Relaxed structures from a DFT study of interstitial H near the interface of HfO2/SiO2 on Si(001)

They can include metastable forms and reference structures, such as a clean host or a free molecule. Learned potentials proposed many of the starting structures, and made any amorphous part.

A periodic cell (H5Hf33O130Si122, charge -1), relaxed in r2SCAN:
290
Lattice="10.8885 0 0 0 10.8885 0 1.0762 -0.3654 37.9438" pbc="T T T"
Si 4.046 3.783 0.236
O 8.326 8.129 0.207
Si 1.526 1.743 0.35
O 2.772 2.771 0.287
Si 9.46 9.296 0.261
Si 2.022 7.052 0.357
Si 4.113 9.4 0.401
Si 7.202 6.99 0.49
Si 7.585 1.792 0.566
Si 9.198 3.603 0.605
Si 0.254 8.153 1.52
Si 2.802 0.059 1.561
Si 5.69 2.736 1.61
Si 3.071 5.45 1.665
Si 5.636 8.211 1.74
Si 8.507 0.021 1.753
Si 8.305 5.396 1.787
Si 0.089 2.754 1.855
Si 4.273 1.358 2.941
Si 1.585 4.155 3.026
Si 9.794 6.798 2.979
Si 1.539 9.534 2.977
Si 6.927 4.081 3.126
Si 4.346 6.799 3.104
Si 7.041 9.572 3.053
Si 9.796 1.299 3.22
Si 2.943 2.735 4.344
Si 5.623 0.022 4.374
Si 8.349 2.708 4.439
Si 0.232 5.481 4.408
Si 2.919 8.186 4.366
Si 8.416 8.162 4.362
Si 5.653 5.456 4.505
Si 0.279 10.833 4.492
Si 1.628 1.374 5.776
Si 6.977 1.361 5.772
Si 4.258 4.077 5.781
Si 9.746 4.093 5.758
Si 1.572 6.842 5.762
Si 7.066 6.825 5.786
Si 4.29 9.534 5.754
Si 9.745 9.498 5.787
Si 8.366 -0.004 7.102
Si 0.225 2.726 7.117
Si 5.639 2.73 7.129
Si 2.916 5.469 7.117
Si 5.67 8.181 7.123
Si 2.963 0.016 7.152
Si 8.403 5.447 7.151
Si 0.213 8.155 7.152
Si 4.322 1.378 8.519
Si 9.724 1.36 8.463
Si 1.569 4.114 8.481
Si 7.007 4.08 8.488
Si 4.3 6.804 8.481
Si 9.751 6.806 8.529
Si 1.577 9.527 8.489
Si 7.034 9.542 8.493
Si 11.062 -0.023 9.821
Si 8.355 2.705 9.843
Si 2.96 2.783 9.831
Si 2.958 8.178 9.848
Si 5.702 0.022 9.862
Si 5.655 5.443 9.854
Si 11.105 5.441 9.878
Si 8.374 8.175 9.872
Si 1.567 1.379 11.069
Si 9.689 4.083 11.191
Si 1.592 6.819 11.213
Si 6.994 6.814 11.219
Si 4.359 9.535 11.193
Si 7.035 1.357 11.282
Si 4.324 4.103 11.268
Si 9.712 9.536 11.263
Si 2.972 0.085 12.401
Si 11.066 2.655 12.431
Si 2.971 5.514 12.603
Si 8.345 5.459 12.575
Si 5.685 8.182 12.629
Si 11.117 8.173 12.577
Si 8.336 -0.04 12.695
Si 5.684 2.727 12.656
Si 1.534 4.04 13.71
Si 1.674 9.607 13.749
Si 4.284 1.313 13.933
Si 9.79 1.325 13.929
Si 9.739 6.814 13.933
Si 7.018 4.12 14.032
Si 4.258 6.92 14.048
Si 7.007 9.482 14.155
Si 2.628 2.52 15.069
Si 10.944 5.182 15.076
Si 0.563 0.185 15.168
Si 8.733 2.967 15.192
Si 3.283 8.774 15.226
Si 5.099 10.401 15.244
Si 5.853 5.767 15.314
Si 8.246 7.846 15.461
O 1.574 1.391 15.616
O 9.851 4.083 15.682
O 7.066 6.764 15.77
H 0.848 5.808 16.157
O 3.053 3.342 16.405
O 8.182 2.189 16.521
H 5.374 -0.055 16.645
O 11.202 10.25 16.569
O 5.106 5.42 16.721
O 2.494 8.656 16.694
O 8.917 8.107 16.947
Si 1.288 9.367 17.544
O 6.476 3.566 17.879
Si 7.857 2.729 18.014
Si 2.589 3.392 17.956
O 10.028 5.922 17.983
O 1.066 3.988 18.08
Si 5.312 4.662 18.125
Si 9.787 7.513 18.194
O 11.229 8.249 18.228
O 9.223 3.483 18.503
O 2.682 1.905 18.559
O 3.825 4.22 18.636
Si 10.499 4.508 18.651
O 1.967 10.271 18.7
O 7.434 1.52 18.972
O 5.947 5.587 19.291
Si 2.071 0.776 19.528
O 9.002 7.758 19.62
O 0.569 1.301 19.881
O 6.664 10.088 19.984
O 10.723 4.769 20.218
Si 7.532 0.56 20.257
O 9.132 0.281 20.421
Si 6.389 5.211 20.809
O 2.936 0.604 20.873
Si 10.391 1.057 21.047
O 7.832 4.548 21.07
Si 9.198 8.015 21.217
Hf 5.994 8.827 21.329
O 5.284 4.181 21.437
O 6.39 6.687 21.501
O 7.086 1.225 21.649
O 10.374 8.974 21.566
O 3.252 5.78 21.659
Hf 9.717 4.489 21.834
O 4.138 8.252 21.841
O 10.031 2.442 21.886
O 7.865 8.6 22.05
O 9.32 6.604 22.067
O 1.545 7.712 22.148
O 2.855 3.164 22.165
Si 3.888 4.39 22.195
O 11.043 0.303 22.325
Si 3.014 7.211 22.362
O 5.378 10.311 22.578
Hf 3.155 1.055 22.793
O 11.293 4.837 23.14
Hf 0.69 9.255 23.119
Hf 7.587 6.671 23.333
O 2.581 9.973 23.28
Hf 6.581 0.876 23.541
O 4.907 1.989 23.576
O 1.59 1.832 23.725
O 3.837 4.631 23.848
O 6.473 5.042 23.811
O 8.861 4.893 23.939
Hf 10.434 1.564 23.953
O 8.41 2.014 23.996
O 3.353 7.243 24.036
O 5.879 7.653 24.019
Hf 4.433 9.233 24.14
Hf 1.844 3.849 24.176
Hf 10.429 6.057 24.737
O 11.463 7.852 24.656
O 10.626 10.619 24.709
O 8.732 7.482 24.782
O 6.229 10.174 24.887
O 3.725 0.354 25.039
Hf 7.5 3.637 25.013
Hf 5.042 5.953 24.981
O 10.998 3.094 25.248
O 6.587 1.702 25.537
O 1.381 5.505 25.462
Hf 4.543 2.221 25.715
O 2.719 3.029 25.89
O 5.584 4.035 25.912
Hf 2.165 7.338 26.01
O 3.725 8.799 26.036
O 6.694 6.302 26.316
O 3.766 6.045 26.503
O 8.602 9.791 26.513
O 9.774 6.011 26.598
Hf 6.821 -0.218 26.759
O 1.456 0.793 26.81
Hf 8.297 7.615 26.787
Hf 10.525 10.444 26.769
O 7.987 3.793 26.903
O 1.29 9.139 26.857
Hf 3.017 10.494 26.923
O 9.914 1.472 27.02
Hf 0.94 2.734 27.166
O 4.7 0.908 27.331
O 6.494 8.851 27.566
Hf 6.508 4.951 27.9
O 9.972 7.957 28.005
O 1.97 6.937 28.065
O 7.269 1.162 28.178
O 10.385 3.94 28.177
O 2.236 3.832 28.3
Hf 8.875 2.526 28.378
O 4.904 3.715 28.446
Hf 3.391 5.497 28.508
O 8.009 6.217 28.547
Hf 9.941 5.869 28.753
O 10.625 10.34 28.828
O 5.226 6.438 28.86
O 2.782 9.777 28.88
Hf 0.838 8.521 28.965
Hf 5.598 1.907 29.197
O 0.916 1.898 29.278
O 7.293 3.491 29.403
Hf 5.766 8.386 29.409
O 5.418 10.54 29.66
O 3.705 1.548 29.838
O 11.068 6.938 30.085
Hf 2.337 2.997 30.184
O 9.287 1.9 30.255
O 2.902 5.116 30.38
O 7.388 8.291 30.377
Hf 10.892 0.496 30.529
Hf 3.621 10.431 30.556
O 9.51 4.69 30.692
O 0.896 9.352 30.849
O 4.42 8.55 30.924
O 5.862 2.445 31.219
Hf 7.915 3.221 31.426
O 1.865 0.869 31.552
O 1.028 3.696 31.633
Si 10.555 4.537 31.911
O 3.51 3.348 32.045
Si 7.699 8.39 31.965
O 7.002 4.865 32.13
Hf 11.149 7.88 32.135
O 9.881 -0.007 32.162
O 2.386 7.191 32.215
O 9.153 7.792 32.194
O 7.459 9.908 32.447
Si 4.804 2.482 32.482
Hf 2.528 5.157 32.491
O 4.183 0.961 32.609
O 7.872 1.655 32.608
O 11.213 5.836 32.578
O 6.46 7.55 32.704
O 3.016 9.79 32.71
Si 8.479 0.203 32.931
Si 2.635 0.457 32.959
O 9.699 3.654 33.012
O 4.666 5.929 32.992
Hf 3.989 7.969 32.965
Si 6.319 5.921 33.112
O 5.397 2.958 33.875
O 11.155 8.729 33.927
O 1.915 0.911 34.279
O 2.289 5.338 34.4
O 8.591 0.068 34.544
O 7.125 5.887 34.526
Si 9.98 3.541 34.678
O 3.345 7.689 34.825
O 11.493 3.036 34.98
O 3.308 2.949 35.228
O 9.603 5.013 35.216
O 8.912 2.553 35.289
O 9.183 7.549 35.257
Si 1.946 2.148 35.378
Si 5.011 2.362 35.429
Si 10.687 8.208 35.376
O 6.505 1.498 35.494
Si 8.436 6.121 35.465
Si 2.36 6.539 35.459
Si 8.046 1.212 35.564
H 4.392 1.042 35.785
O 11.756 7.073 35.809
O 5.436 3.516 36.594
O 10.745 9.299 36.613
O 1.83 1.395 36.836
O 2.828 5.929 36.891
O 7.847 6.022 36.978
O 8.447 0.721 37.054
H 5.862 9.604 37.147
H 10.777 3.644 37.219
O 4.127 7.881 37.867

A periodic cell (H5Hf33O130Si122, charge -1), relaxed in r2SCAN:
290
Lattice="10.8885 0 0 0 10.8885 0 1.0762 -0.3654 37.9438" pbc="T T T"
O 2.9 2.63 0.133
Si 4.063 3.765 0.227
O 8.344 8.067 0.208
Si 1.62 1.624 0.326
Si 9.474 9.238 0.252
Si 2.027 7.024 0.359
Si 4.136 9.354 0.421
Si 7.556 1.771 0.536
Si 7.213 6.933 0.48
Si 9.208 3.548 0.559
Si 0.267 8.121 1.528
Si 2.847 0.008 1.61
Si 5.701 2.726 1.623
Si 8.503 -0.013 1.699
Si 3.059 5.403 1.659
Si 5.659 8.155 1.741
Si 0.145 2.709 1.765
Si 8.329 5.34 1.769
Si 4.3 1.332 2.957
Si 1.583 4.106 3.012
Si 9.805 6.756 2.97
Si 1.556 9.49 2.991
Si 7.059 9.539 3.035
Si 6.949 4.057 3.13
Si 4.356 6.747 3.095
Si 9.822 1.274 3.151
Si 2.951 2.703 4.343
Si 8.431 8.13 4.35
Si 5.653 -0.01 4.372
Si 8.379 2.668 4.411
Si 0.243 5.442 4.399
Si 2.934 8.138 4.366
Si 5.667 5.423 4.506
Si 0.278 10.809 4.468
Si 9.759 4.056 5.748
Si 4.306 9.5 5.743
Si 1.631 1.341 5.765
Si 7.009 1.329 5.762
Si 4.27 4.044 5.779
Si 1.586 6.799 5.759
Si 7.077 6.799 5.78
Si 9.758 9.468 5.774
Si 2.973 -0.018 7.138
Si 8.384 -0.037 7.099
Si 0.237 2.695 7.112
Si 5.659 2.696 7.117
Si 2.931 5.434 7.117
Si 8.416 5.415 7.14
Si 0.228 8.124 7.141
Si 5.684 8.153 7.12
Si 4.335 1.346 8.506
Si 9.738 1.33 8.461
Si 1.581 4.082 8.479
Si 7.02 4.051 8.479
Si 4.314 6.776 8.477
Si 9.763 6.777 8.519
Si 1.59 9.496 8.481
Si 7.047 9.514 8.49
Si 11.078 -0.052 9.817
Si 8.367 2.678 9.838
Si 2.975 2.752 9.825
Si 5.669 5.415 9.849
Si 2.971 8.15 9.844
Si 5.713 -0.005 9.856
Si 11.117 5.414 9.872
Si 8.388 8.146 9.867
Si 1.58 1.351 11.067
Si 9.7 4.057 11.187
Si 1.603 6.793 11.208
Si 7.006 6.787 11.216
Si 4.37 9.51 11.19
Si 7.045 1.331 11.277
Si 4.336 4.076 11.264
Si 9.726 9.508 11.258
Si 2.985 0.06 12.402
Si 11.078 2.629 12.427
Si 8.356 5.434 12.573
Si 2.984 5.489 12.598
Si 11.13 8.147 12.574
Si 5.696 8.157 12.624
Si 8.349 -0.064 12.689
Si 5.697 2.703 12.654
Si 1.545 4.018 13.706
Si 1.684 9.584 13.749
Si 4.296 1.292 13.933
Si 9.799 1.303 13.927
Si 9.75 6.792 13.931
Si 7.027 4.097 14.032
Si 4.268 6.899 14.046
Si 7.018 9.458 14.149
Si 2.638 2.501 15.069
Si 10.955 5.16 15.072
Si 0.573 0.164 15.165
Si 8.743 2.945 15.194
Si 3.294 8.756 15.229
Si 5.113 10.379 15.24
Si 5.863 5.748 15.313
Si 8.258 7.827 15.46
O 1.585 1.37 15.611
O 9.863 4.06 15.679
O 7.079 6.742 15.768
H 0.859 5.786 16.154
O 3.055 3.325 16.407
O 8.194 2.173 16.527
H 5.391 -0.08 16.641
O 11.212 10.234 16.568
O 5.111 5.409 16.719
O 2.509 8.649 16.7
O 8.926 8.096 16.944
Si 1.298 9.357 17.548
O 6.487 3.563 17.872
Si 7.865 2.721 18.016
Si 2.594 3.381 17.959
O 10.033 5.914 17.984
O 1.072 3.983 18.084
Si 5.32 4.653 18.125
Si 9.795 7.506 18.196
O 11.24 8.236 18.227
O 9.23 3.475 18.506
O 2.678 1.896 18.565
O 3.834 4.207 18.634
Si 10.505 4.502 18.655
O 1.967 10.264 18.707
O 7.433 1.52 18.98
O 5.952 5.58 19.291
Si 2.067 0.769 19.537
O 9.014 7.76 19.621
O 0.565 1.292 19.891
O 6.656 10.094 19.999
O 10.726 4.767 20.222
Si 7.526 0.565 20.27
O 9.125 0.285 20.438
Si 6.391 5.218 20.813
O 2.932 0.606 20.884
Si 10.386 1.061 21.061
O 7.833 4.555 21.078
Si 9.204 8.024 21.219
Hf 5.988 8.835 21.348
O 5.283 4.192 21.445
O 6.391 6.697 21.499
O 10.379 8.983 21.571
O 7.077 1.236 21.658
O 3.248 5.79 21.667
Hf 9.719 4.496 21.84
O 4.128 8.261 21.826
O 10.032 2.45 21.895
O 9.325 6.613 22.07
O 7.869 8.606 22.051
O 2.857 3.172 22.172
Si 3.887 4.401 22.201
O 1.54 7.719 22.166
O 11.034 0.31 22.343
Si 3.013 7.224 22.367
O 5.366 10.326 22.592
Hf 3.157 1.065 22.801
O 11.294 4.846 23.146
Hf 0.689 9.266 23.131
Hf 7.591 6.686 23.334
O 2.581 9.984 23.294
Hf 6.577 0.888 23.552
O 4.905 2.003 23.59
O 1.591 1.841 23.733
O 6.473 5.062 23.813
O 3.836 4.644 23.855
O 8.862 4.906 23.945
Hf 10.435 1.571 23.97
O 8.409 2.021 24.004
O 3.357 7.261 24.042
O 5.879 7.675 24.008
Hf 1.844 3.859 24.183
Hf 4.43 9.251 24.159
Hf 10.431 6.073 24.74
O 11.464 7.869 24.672
O 10.631 10.631 24.734
O 8.732 7.497 24.786
O 6.231 10.188 24.898
Hf 7.499 3.65 25.012
Hf 5.041 5.973 24.98
O 3.727 0.366 25.058
O 11.001 3.105 25.257
O 6.584 1.717 25.548
O 1.382 5.519 25.466
Hf 4.543 2.24 25.73
O 2.718 3.044 25.9
O 5.586 4.055 25.911
Hf 2.162 7.351 26.025
O 3.723 8.811 26.053
O 6.689 6.331 26.315
O 3.762 6.055 26.504
O 8.601 9.805 26.529
O 9.784 6.039 26.603
Hf 6.823 -0.197 26.77
O 1.458 0.807 26.833
Hf 8.3 7.632 26.794
Hf 10.524 10.455 26.796
O 7.992 3.813 26.896
O 1.294 9.156 26.881
Hf 3.019 10.509 26.943
O 9.916 1.486 27.032
Hf 0.939 2.747 27.175
O 4.7 0.927 27.349
O 6.476 8.88 27.575
Hf 6.511 4.971 27.893
O 9.981 7.987 28.016
O 1.965 6.947 28.077
O 7.268 1.181 28.193
O 10.388 3.96 28.177
O 2.236 3.832 28.318
Hf 8.877 2.545 28.386
O 4.905 3.73 28.431
Hf 3.39 5.499 28.506
O 8.02 6.233 28.533
Hf 9.951 5.892 28.758
O 5.216 6.451 28.854
O 2.782 9.8 28.905
O 10.628 10.369 28.861
Hf 0.845 8.55 28.987
Hf 5.592 1.929 29.204
O 0.909 1.912 29.304
O 7.297 3.523 29.39
Hf 5.72 8.405 29.405
O 5.408 10.571 29.697
O 3.706 1.579 29.857
O 11.073 6.967 30.102
Hf 2.323 3.007 30.21
O 9.287 1.938 30.265
O 2.9 5.126 30.385
O 7.339 8.243 30.363
Hf 10.898 0.524 30.572
Hf 3.607 10.465 30.593
O 9.514 4.74 30.673
O 4.379 8.56 30.927
O 0.892 9.388 30.882
O 5.83 2.554 31.205
Hf 7.903 3.283 31.411
O 1.907 0.901 31.575
O 0.998 3.724 31.64
Si 10.521 4.556 31.921
Si 7.666 8.409 31.94
O 3.477 3.399 32.101
O 7.014 4.968 32.061
Hf 11.122 7.9 32.138
O 9.85 0.054 32.2
O 2.347 7.234 32.245
O 9.127 7.836 32.181
O 7.423 9.948 32.341
Si 4.812 2.588 32.492
Hf 2.479 5.201 32.472
O 7.784 1.682 32.56
O 11.189 5.846 32.611
O 4.229 1.069 32.694
O 6.445 7.607 32.742
O 3.087 9.874 32.753
Si 8.404 0.242 32.887
O 4.653 5.974 32.947
Si 2.668 0.548 33.028
O 9.595 3.667 32.959
Hf 3.971 8.005 32.978
Si 6.303 5.962 33.086
O 5.517 3.222 33.813
O 11.138 8.717 33.935
O 1.867 0.985 34.291
O 2.381 5.203 34.419
O 8.374 0.082 34.512
O 7.085 5.876 34.514
Si 9.831 3.441 34.647
O 3.33 7.631 34.822
O 11.234 2.752 34.918
O 3.643 2.277 35.244
O 8.546 2.623 35.174
O 9.545 4.941 35.196
O 9.178 7.491 35.244
Si 5.178 2.657 35.338
Si 8.41 6.073 35.448
Si 2.37 6.452 35.442
Si 10.689 8.131 35.361
Si 7.833 1.216 35.526
O 6.215 1.399 35.505
Si 1.948 2.139 35.575
O 11.744 6.959 35.729
H 1.961 3.369 36.397
O 5.512 3.684 36.583
O 10.768 9.207 36.605
O 1.947 1 36.846
O 2.834 5.903 36.896
O 8.266 0.776 37.013
O 7.83 5.989 36.969
H 10.688 3.6 37.146
H 5.873 9.569 37.165
O 4.14 7.849 37.88

A periodic cell (H5Hf33O130Si122, charge -1), relaxed in r2SCAN:
290
Lattice="10.8885 0 0 0 10.8885 0 1.0762 -0.3654 37.9438" pbc="T T T"
O 8.421 8.055 0.221
O 2.941 2.643 0.274
Si 4.142 3.733 0.267
Si 9.544 9.238 0.266
Si 2.091 7.031 0.357
Si 4.225 9.331 0.442
Si 1.758 1.536 0.511
Si 9.344 3.527 0.547
Si 7.273 6.941 0.508
Si 7.686 1.766 0.553
Si 0.352 8.132 1.546
Si 5.806 2.699 1.632
Si 8.43 5.323 1.741
Si 3.135 5.404 1.656
Si 3.004 10.848 1.732
Si 8.583 10.86 1.735
Si 0.224 2.671 1.821
Si 5.736 8.144 1.788
Si 4.437 1.317 3.022
Si 1.674 4.093 3.026
Si 9.889 6.744 2.971
Si 1.641 9.463 3.046
Si 7.053 4.044 3.126
Si 4.425 6.729 3.118
Si 7.139 9.528 3.072
Si 9.891 1.25 3.2
Si 5.759 -0.027 4.433
Si 3.043 2.691 4.364
Si 8.454 2.655 4.441
Si 0.324 5.426 4.409
Si 3.011 8.107 4.408
Si 8.514 8.109 4.366
Si 5.752 5.4 4.509
Si 0.36 10.792 4.506
Si 1.714 1.332 5.787
Si 7.098 1.32 5.81
Si 4.356 4.03 5.798
Si 9.838 4.046 5.766
Si 1.657 6.773 5.79
Si 7.152 6.781 5.791
Si 9.835 9.447 5.8
Si 4.382 9.482 5.774
Si 8.469 -0.055 7.131
Si 0.313 2.682 7.131
Si 5.731 2.682 7.146
Si 3.009 5.413 7.139
Si 5.759 8.133 7.141
Si 3.046 -0.032 7.162
Si 8.487 5.4 7.156
Si 0.3 8.104 7.166
Si 4.402 1.333 8.529
Si 9.816 1.317 8.486
Si 7.089 4.04 8.501
Si 1.654 4.066 8.5
Si 4.383 6.761 8.499
Si 9.828 6.761 8.539
Si 1.658 9.482 8.501
Si 7.117 9.498 8.51
Si 11.147 -0.068 9.841
Si 3.039 2.734 9.848
Si 5.778 -0.021 9.873
Si 8.432 2.662 9.855
Si 0.293 5.397 9.887
Si 5.734 5.399 9.87
Si 3.035 8.136 9.861
Si 8.452 8.13 9.887
Si 1.643 1.336 11.091
Si 9.76 4.044 11.201
Si 1.662 6.779 11.222
Si 7.066 6.775 11.234
Si 4.429 9.501 11.204
Si 7.105 1.318 11.293
Si 4.397 4.062 11.283
Si 9.786 9.494 11.277
Si 3.046 0.047 12.423
Si 11.13 2.615 12.441
Si 8.414 5.42 12.588
Si 3.037 5.474 12.612
Si 5.748 8.146 12.635
Si 11.186 8.129 12.591
Si 8.402 -0.08 12.704
Si 5.753 2.686 12.672
Si 1.591 4.006 13.716
Si 1.736 9.57 13.761
Si 9.846 1.292 13.939
Si 9.8 6.778 13.949
Si 4.35 1.281 13.959
Si 7.077 4.088 14.044
Si 4.313 6.894 14.052
Si 7.062 9.447 14.16
Si 2.678 2.487 15.079
Si 11.003 5.144 15.09
Si 0.616 0.149 15.17
Si 8.787 2.934 15.207
Si 3.337 8.744 15.249
Si 5.901 5.741 15.315
Si 5.161 10.364 15.264
Si 8.293 7.816 15.463
O 1.632 1.348 15.62
O 9.913 4.041 15.697
O 7.12 6.726 15.781
H 0.909 5.767 16.172
O 3.068 3.324 16.416
O 8.221 2.163 16.534
O 11.243 10.213 16.567
H 5.449 -0.101 16.665
O 5.119 5.41 16.708
O 2.543 8.633 16.716
O 8.955 8.104 16.945
Si 1.324 9.341 17.555
O 6.498 3.569 17.849
Si 7.869 2.722 18.014
Si 2.599 3.379 17.965
O 10.042 5.911 17.975
O 1.078 3.98 18.098
Si 5.324 4.652 18.113
Si 9.812 7.503 18.197
O 11.262 8.223 18.237
O 9.231 3.475 18.516
O 2.682 1.894 18.57
O 3.842 4.206 18.634
Si 10.507 4.502 18.657
O 1.98 10.258 18.713
O 7.414 1.531 18.98
O 5.949 5.58 19.279
Si 2.061 0.768 19.535
O 9.015 7.755 19.612
O 11.44 1.289 19.869
O 6.632 10.1 19.986
O 10.712 4.78 20.224
Si 7.506 0.568 20.263
O 9.107 0.29 20.423
Si 6.357 5.221 20.809
O 2.914 0.609 20.888
Si 10.371 1.066 21.04
O 7.798 4.561 21.084
Si 9.176 8.026 21.211
Hf 5.952 8.844 21.333
O 5.243 4.199 21.433
O 6.348 6.702 21.489
O 10.337 9 21.571
O 7.058 1.233 21.654
O 3.21 5.798 21.656
Hf 9.687 4.503 21.83
O 4.092 8.271 21.819
O 10.004 2.455 21.873
O 7.833 8.605 22.03
O 9.296 6.619 22.066
O 1.503 7.732 22.149
O 2.813 3.18 22.16
Si 3.845 4.407 22.19
O 11.027 0.325 22.322
Si 2.974 7.233 22.354
O 5.339 10.331 22.582
Hf 3.116 1.078 22.804
O 11.253 4.856 23.139
Hf 11.543 9.278 23.12
Hf 7.548 6.691 23.318
O 2.547 9.991 23.288
Hf 6.539 0.899 23.545
O 4.869 2.016 23.578
O 1.552 1.858 23.734
O 3.792 4.649 23.844
O 6.426 5.07 23.803
Hf 10.394 1.589 23.944
O 8.818 4.917 23.933
O 8.367 2.041 23.99
O 3.315 7.265 24.03
O 5.837 7.684 23.994
Hf 4.393 9.257 24.143
Hf 1.8 3.873 24.18
Hf 10.384 6.089 24.724
O 11.422 7.88 24.656
O 10.572 10.645 24.702
O 8.684 7.514 24.765
O 6.177 10.202 24.895
O 3.679 0.39 25.042
Hf 7.456 3.665 25
Hf 4.992 5.984 24.968
O 10.95 3.116 25.243
O 6.541 1.73 25.541
O 1.332 5.532 25.461
Hf 4.497 2.257 25.721
O 2.673 3.062 25.9
O 5.54 4.07 25.902
Hf 2.118 7.362 26.015
O 3.673 8.828 26.035
O 6.633 6.346 26.295
O 3.719 6.068 26.502
O 8.544 9.826 26.508
O 9.722 6.049 26.579
Hf 6.766 -0.184 26.768
O 1.396 0.822 26.798
Hf 8.24 7.65 26.77
Hf 10.467 10.475 26.763
O 7.936 3.833 26.89
O 1.238 9.169 26.854
Hf 2.958 10.526 26.916
O 9.852 1.503 27.023
Hf 0.884 2.765 27.166
O 4.64 0.945 27.34
O 6.431 8.883 27.561
Hf 6.443 4.988 27.871
O 9.921 7.999 27.989
O 1.916 6.964 28.067
O 7.206 1.2 28.186
O 10.331 3.977 28.156
O 2.172 3.857 28.317
Hf 8.814 2.57 28.367
O 4.837 3.739 28.411
Hf 3.331 5.514 28.513
O 7.951 6.258 28.509
Hf 9.885 5.912 28.73
O 10.564 10.38 28.818
O 5.17 6.453 28.852
O 2.713 9.819 28.876
Hf 11.669 8.563 28.96
Hf 5.524 1.947 29.192
O 0.856 1.927 29.264
O 7.209 3.53 29.383
Hf 5.699 8.402 29.402
O 5.365 10.571 29.666
O 3.64 1.588 29.857
O 11.012 6.98 30.081
Hf 2.255 3.02 30.209
O 9.223 1.969 30.252
O 2.861 5.118 30.396
O 7.328 8.306 30.361
Hf 10.827 0.544 30.517
Hf 3.569 10.459 30.549
O 9.416 4.792 30.606
O 11.697 9.404 30.843
O 4.341 8.555 30.895
O 5.752 2.542 31.226
Hf 7.804 3.29 31.399
O 1.769 0.965 31.583
O 11.779 3.751 31.591
Si 10.429 4.614 31.845
Si 7.62 8.432 31.948
O 9.802 0.042 32.137
O 3.396 3.39 32.132
O 6.921 4.95 32.123
Hf 11.071 7.928 32.124
O 2.277 7.232 32.238
O 9.073 7.842 32.202
O 7.374 9.958 32.402
Si 4.718 2.548 32.508
Hf 2.397 5.201 32.492
O 4.119 1.027 32.645
O 7.755 1.689 32.57
O 11.11 5.866 32.59
O 2.944 9.842 32.589
O 6.376 7.623 32.699
Si 8.391 0.249 32.875
O 9.433 3.768 32.87
Si 2.554 0.495 32.97
O 4.573 6 32.95
Hf 3.888 8.031 32.989
Si 6.214 6 33.094
O 5.41 3.1 33.871
O 11.104 8.726 33.933
O 1.877 0.823 34.365
O 2.335 5.205 34.432
O 8.546 0.094 34.492
Si 9.678 3.614 34.534
O 6.956 5.99 34.552
H 11.602 2.299 34.652
O 11.2 3.184 34.711
O 3.24 7.631 34.809
O 9.394 5.066 35.134
O 8.586 2.644 35.167
O 9.1 7.603 35.273
Si 5.287 2.485 35.403
Si 2.302 6.453 35.45
Si 10.651 8.158 35.367
Si 7.998 1.184 35.538
O 6.393 1.303 35.525
O 3.829 1.882 35.519
Si 8.293 6.206 35.462
Si 3.068 0.369 35.654
O 11.661 6.937 35.721
O 5.576 3.573 36.604
O 10.803 9.223 36.615
O 2.798 5.93 36.906
O 8.485 0.769 37.008
O 7.787 6.071 37.001
O 2.161 0.697 37.057
H 10.864 3.513 37.12
H 5.98 9.577 37.216
O 4.235 7.827 37.877
